When the reaction AlCl3F* → AlCl2F* + Cl* on Al/Rh-terminated RhAl(110) is calculated with rev-vdW-DF2 (remark: this method missed its lab check), the activation energy from the adsorbed reactant is 0.45 eV.

We ran HSE on wurtzite-type GaN with strontium substituted on 8.33% and titanium on 8.33% of the cation sites (no applied stress, one SQS realization with cell contents Ga40Sr4Ti4N48) (remark: not checked against measurements) and found that its electromechanical coupling coefficient k_t² is 1.8 %.

We ran r²SCAN on H_i in amorphous InGaZnO4 with a low mass density of 4.75 g/cm³ (H attached to Ga at a distance of 1.54 Å, q = -1, no O closer to H than the one at 2.80 Å) (remark: a learned potential made the glass; this method's wavenumbers just missed their lab check) and found that its maximum harmonic vibrational wavenumber of H is 1983 cm⁻¹ and its Bader charge of the hydrogen atom is -0.36 e.

When a Ca_Al center in corundum (aluminium oxide) (spin-polarized, total moment 3 μB at charge state +2 and 2 μB at charge state +1) is calculated with HSE (remark: the spin is unsure; the carrier changes its orbital on the way; from an extrapolated curve; such barriers missed their lab check, and real ones can be far lower), the Marcus barrier for hole capture in charge state +1 is 0.20 eV.

When substitutional Ag on the Rh site 3.3 Å below the Si-terminated (011) surface of MnP-type RhSi (unit cell with b < a < c) is calculated with rev-vdW-DF2 (remark: this method missed its lab check on pure metals), the substitutional energy of Ag at the Rh site (μ_Ag and μ_Rh from the pure solids) is 2.01 eV.

When amorphous HfO2 with 6.7 OH per nm², after adsorbing 1.7 HF per nm² (1.20 nm² cell) is calculated with r2SCAN+rVV10 (remark: a rebuilt layer, which a real surface needn't reach; one patch of a glass that a learned potential made), the mean Bader charge before modification of surface O bonded to 1 H of the added atoms is -1.33 e, the mean Bader charge of surface O bonded to 1 added H, after modification is -1.31 e, the ⟨d(O–Hf)⟩ of the intact back bonds before modification for surface O bonded to 1 of the added H atoms is 2.158 Å and the post-modification average O–Hf back-bond distance (unbroken bonds) at surface O sites with 1 added H is 2.306 Å.

When the reaction Ru(EtCp)* + O* → Ru(cyclo[C(CH2CH2)CHCHCHCH])* + OH* on Ru(10-11) is calculated with RPBE//rev-vdW-DF2 (remark: this method puts whole depositions too far uphill), the energy of reaction with all species adsorbed separately is 0.71 eV.

When the ligand transfer O* + SF4 → O-SF3* + F*, which hands F to a top Co atom (originally bonded to 5 O) on (100)-oriented CoO with a clean surface (1.42 nm² surface cell) is calculated with r2SCAN+rVV10 (remark: not checked against measurements), the energy of reaction, separated reactants to product is -1.23 eV and the minimum ΔE_rxn over the sites sampled (separated reactants → product) is -1.60 eV.

We ran r²SCAN on a free-standing (111) slab, 0.66 nm thick, of metallic rhodium (Rh) (space group Fm-3m) (slab of 3 atomic layers, ordered N adlayer (8 atoms/nm²) on the top surface, 300 K, transport along [10-1]) (remark: not checked against measurements; magnetic here, unlike the bulk, perhaps spuriously; functionals differ widely on its moments; the adsorbed layer is unstable against desorbing as molecules) and found that its width-normalised ballistic conductance for a chemical potential shift of -0.2 eV is 12.3 G₀/nm, its width-normalised ballistic conductance for a chemical potential shift of -0.1 eV is 11.9 G₀/nm, its width-normalised ballistic conductance for a chemical potential shift of +0.1 eV is 10.8 G₀/nm and its width-normalised ballistic conductance for a chemical potential shift of +0.2 eV is 11.1 G₀/nm.

When an O atom (bonded to 3 In; 3.98 Å from the defect) at an O vacancy holding one H (charge +1; as H on metal; the missing O was bonded to 3 In; nearest metals In at 2.1 Å, In at 2.2 Å, In at 2.4 Å, In at 3.1 Å and In at 3.2 Å) in amorphous mixed oxide of indium, gallium and zinc in the atomic proportions 4:2:3 is calculated with LAK on r2SCAN geometries (remark: such values missed their lab check; a learned potential made the glass), the ¹⁷O quadrupolar coupling constant C_Q is 4.05 MHz.

When the gas-phase dissociation NMe3⁺ → NMe2 + CH3⁺ (parent molecule: trimethylamine) is calculated with ωB97M-V//ωB97X-D3(BJ) (remark: not checked against measurements), the ΔE of dissociation at 0 K is 5.29 eV.

When the gas-phase dissociative electron attachment e⁻ + Nb(NtBu)F2 → NbF2 + NtBu⁻ is calculated with PBE0-D3(BJ)//ωB97X-D3(BJ) (remark: not checked against measurements), the reaction threshold energy from thermochemistry at 0 K is 4.83 eV.

We ran ωB97X-D3(BJ) on the ligand-exchange pathway from ZnCl2 + AlH(CH3)2 to ZnHCl + Al(CH3)2Cl in the gas phase and found that its length of the new zinc–hydrogen bond in the first reaction product is 1.52 Å, its Mayer's bond order for the new zinc-hydrogen bond in the first-listed product is 0.96, its Hirshfeld charge q(Zn) in the first product is 0.45 e, its newly formed Al–Cl bond distance in product 2 is 2.11 Å, its Mayer bond order of the new Al-Cl bond in the second product is 1.14 and its q_Hirshfeld(Al) in product 2 is 0.58 e.

We ran r2SCAN with HSE06 band edges on a F_i center in elemental silicon (Si) (remark: a lower state may be missing) and found that its highest stable charge state is 1 e and its lower limit of the stable charge states is -1 e.

When a substrate-free Hf0.5Zr0.5O2 film 5 cation layers thick, cut parallel to the (-111) plane of the monoclinic P21/c crystal (2 H2O adsorbed on each side of the slab per 44 Å² cell, alternating Hf and Zr cation planes) is calculated with r2SCAN+rVV10 (remark: not checked against measurements; sensitive to the arrangement of H), the effective coordination number in cation layer 1, counted from the surface with the higher vacuum level is 6.5, the effective coordination number in cation layer 2, counted from the surface with the higher vacuum level is 6.8, the effective coordination number in cation layer 3, counted from the surface with the higher vacuum level is 6.7, the effective coordination number in cation layer 4, counted from the surface with the higher vacuum level is 6.8 and the effective coordination number in cation layer 5, counted from the surface with the higher vacuum level is 6.5.

When the gas-phase protolysis Rh(CH2CHCHCH2)Cp + HCOOH → Rh(CH2CHCHCH2)(HCOO) + CpH is calculated with transition-state theory with Eckart tunneling on PBE0-D3(BJ)//ωB97X-D3(BJ) (remark: the same calculation in ωB97M-V missed its lab check on rates), the log10(k∞/cm³ molecule⁻¹ s⁻¹) at 100 °C is -29.9, the log10(k∞/cm³ molecule⁻¹ s⁻¹) at 200 °C is -26.7, the log10(k∞/cm³ molecule⁻¹ s⁻¹) at 300 °C is -24.6 and the log10(k∞/cm³ molecule⁻¹ s⁻¹) at 400 °C is -23.0.

When a free pair of neutral tin and lanthanum atoms (vs. Ecm, classical scattering on the repulsive part of V(r), lowest state found) is calculated with scalar-relativistic ωB97M-V (remark: not checked against measurements), the transport cross-section σtr at E = 100 eV is 6.07 Å², the transport cross-section σtr at E = 300 eV is 3.78 Å², the transport cross-section σtr at E = 1000 eV is 2.11 Å² and the transport cross-section σtr at E = 3000 eV is 1.13 Å².

We ran ωB97M-V//r2SCAN+rVV10 with a CCSD(T) cluster correction on the etch step (*O)SiF3 + HCl(g) → *OH + SiClF3(g) (HCl breaking the last Si-O back bond; once the site has reacted with 2 HF) on OH-covered amorphous SiO2 (4.1 nm⁻²) (initial Si site coordination: 3 F at 1.57/1.57/1.57 Å + 1 O at 1.59 Å, A_cell = 1.45 nm²) (remark: r2SCAN+rVV10 missed its lab check on barriers; one patch of a glass that a learned potential made; one site of one small amorphous model; the surface is metastable, as it has a lower form) and found that its E(TS) − E(adsorbed state) is 1.62 eV, its relative energy of the transition state, with the separated reactants as zero is 1.13 eV and its ETS − E_products(ads) is 0.72 eV.

We ran collision-limit rate theory on PBE0-D3(BJ)//ωB97X-D3(BJ) on the gas-phase ligand exchange RuCp2 + Al(CH3)3 → Ru(CH3)Cp + Al(CH3)2Cp (remark: not checked against measurements; no saddle was found, and the real rate may be far lower; one step's saddle wasn't found in DFT) and found that its upper bound on log10 k_HPL at 100 °C (k in cm³/molecule/s) is -48.2, its upper bound on log10 k_HPL at 200 °C (k in cm³/molecule/s) is -39.4, its upper bound on log10 k_HPL at 300 °C (k in cm³/molecule/s) is -33.6 and its upper bound on log10 k_HPL at 400 °C (k in cm³/molecule/s) is -29.6.

When Si–Si backbond cleavage by aqueous HF2⁻ at Si(OH)-Si in the H-terminated Si9 dimer cluster model of Si(100) (3 additional explicit water molecules, 1 M etchant, associative mechanism) is calculated with PBE0-D3(BJ)/SMD//B3LYP-D4 (remark: this method missed its lab check; the change with temperature is unreliable), the log10 of the pseudo-first-order Eyring rate constant per bond in s⁻¹ at 80 °C and 1 mol/L etchant is 2.0.

When a B_As center in aluminium arsenide (AlAs) (q = -2, without phonon-carrier scattering) is calculated with PBEsol (partly with r2SCAN force constants) + T-matrix and Boltzmann transport (remark: the same calculation in r2SCAN missed its lab check on dopants that give free carriers; the defect's scattering is probably a little low), the defect density threshold for 10% suppression of κph at T = 300 K is 1e+19 per cm³ and the defect density threshold for 50% suppression of κph at T = 300 K is 1.6e+20 per cm³.

We ran r2SCAN with semicore states on an In atom (bonded to 5 O at 2.10 to 2.27 Å) in amorphous mixed oxide of indium, gallium and zinc in the atomic proportions 1:1:4 (defect-free, melt-quenched sample 3) (remark: such values missed their lab check, which had only other elements; a learned potential made the glass) and found that its QCC C_Q for In-115 is -120 MHz.

We ran harmonic transition-state theory on optB88-vdW//rev-vdW-DF2 on SiCl3N(CH3)2* dissociation to N(CH3)2* and SiCl3* on the silicon-terminated (021) surface of C49-phase TiSi2 (a < c < b setting) (remark: the same calculation in rev-vdW-DF2 missed its lab check on barriers; only an estimate, as no saddle converged) and found that its log10(k1/s⁻¹), forward step, T = 200 °C is -5.1, its log10(k1/s⁻¹), forward step, T = 300 °C is -2.0, its log10(k1/s⁻¹), forward step, T = 400 °C is 0.2, its lg(k_rev/s⁻¹) at 300 °C, site-normalised, unit coverages is -7.7 and its log10 of the reactive sticking coefficient at 300 °C is -13.1.

We ran transition-state theory on optB88-vdW//r2SCAN+rVV10 on the reaction MoCl5 → MoCl4* + Cl* at a full inhibitor layer of acetylacetone (enol) (bound by Hacac → C5H7O2* + ½ H2; 2.7 per nm²), less one molecule per cell, on bare Cu(111) (1.48 nm² cell, gas at 10 Pa) (remark: not checked against measurements; an unconfirmed saddle; the product can fall back, so it assumes a further step that takes 1 s; with estimated vibrations) and found that its log10 of the net turnover frequency in s⁻¹ at 250 °C, neglecting competing reactions is -0.1, its log10 of the net turnover frequency in s⁻¹ at 400 °C, neglecting competing reactions is 0.0 and its log10 of the net turnover frequency in s⁻¹ at 550 °C, neglecting competing reactions is 0.1.

We ran r²SCAN on wz-AlN with O impurities on 6.25% of anion lattice sites, compensated by vacancies on 2.08% of cation lattice sites ((0001) film at -3% biaxial strain, Al47N45O3 cell, single domain) (remark: the same calculation in r2SCAN+rVV10 missed its lab check) and found that its effective piezoelectric coefficient d33,f of a clamped film along the film normal is 2.13 pm/V.

We ran ωB97X-D3(BJ) on gaseous SiCl2(PH3) (name: dichloro(phosphine)silicon) and found that its distance between the central Si atom and a coordinating Cl atom is 2.142 Å, its r(Si-P) is 2.418 Å, its bond angle ∠(Cl–Si–Cl) is 100 ° and its θ(Cl–Si–P) is 86 °.

We ran r²SCAN on an O atom (of a hydroxyl; neighbours In at 2.12 Å (which has 6 O), In at 2.27 Å (4 O), In at 2.48 Å (6 O); H at 0.987 Å; 0.99 Å from the defect) at interstitial H (charge -1; as a hydroxyl; nearest metals In at 2.3 Å, Zn at 2.4 Å, In at 2.5 Å, Zn at 2.5 Å and In at 2.7 Å) in amorphous In-Ga-Zn oxide (In:Ga:Zn = 4:1:1) (remark: not checked against measurements; a learned potential made the glass; it may ionize in a larger cell; metals trap two of the electrons, and in HSE06 such forms are almost never as stable as charge +1; without the cell's charged background, about 0.2 eV higher per unit of positive charge; with the core hole its sign may differ) and found that its initial-state O 1s core-level binding energy shift relative to the O average in the defect-free film is 0.43 eV and its initial-state O 1s core-level shift (CLS) from the same atom's binding energy in the pristine structure is 0.55 eV.

We ran ωB97M-V//ωB97X-D3(BJ) on the gas-phase dissociation POCl → PO + Cl (remark: not checked against measurements) and found that its bond dissociation energy D_0 is 3.82 eV.

We ran HSE06 ΔSCF on a C atom (bonded to 4 Si at 1.85 to 2.12 Å; 3.0 Å from the defect's centre; 5.2 Å into the 4H-SiC from the interface) at a C vacancy (charge -2; 3.8 Å into the 4H-SiC from the interface) in a stack of SiO2/4H-SiC(11-20) stack (remark: atoms' shifts narrowly missed their lab check; one small model of the interface) and found that its C 1s CLS vs. the same atom with the defect absent is -1.41 eV.

When Ti in place of one Si atom in the top plane of the Ru/Si-terminated CsCl-type RuSi(110) surface is calculated with rev-vdW-DF2, the Ti z-coordinate relative to the top atoms of the clean slab (positive towards vacuum) is 0.04 Å, the off-site relaxation distance of titanium is 0.04 Å, the d_min(Ti–Ru) is 2.63 Å, the d_min(Ti–Si) is 2.83 Å, the Bader effective charge of Ti is 1.28 e and the largest atomic displacement in the host lattice is 0.13 Å.

When SiF* on Ir(111) (surface cell area 1.03 nm²) is calculated with rev-vdW-DF2 (remark: the surface itself rearranges; at best metastable in rev-vdW-DF2; lies above a mixture of thinner and denser layers in rev-vdW-DF2), the work function Φ at 14.5 nm⁻² is 6.31 eV and the Bader net charge per adsorbed species (mean) at 14.5/nm² is 0.75 e.

We ran rev-vdW-DF2 on Sc(C2H4)Cl2 adsorbed on Al/Sc-terminated Al3Sc(111) and found that its net Bader charge of the adsorbate is -1.19 e, its adsorption-induced work function shift Δφ for a surface area of 1.16 nm² per adsorbate is -0.11 eV and its top harmonic vibrational frequency of the adsorbed species is 2935 cm⁻¹.